PBE gives TiHfMn2O6 (R3) a largest single-site spin moment (m_max) of 3.746 μB. GFN1-xTB (tight binding) predicts that ordered MoSe0.75S1.25 (Cm) (biaxially strained by -3.6% in the (100) plane) (remark: doubtful: it relaxed to a cell whose proportions differ from the given one's by over 8%) has a hole effective mass (harmonic mean over directions) of 1.450 m_0, an elastic strain energy of 28.07 meV/atom and a mean in-plane normal stress in the tension-positive convention of -7.077 GPa.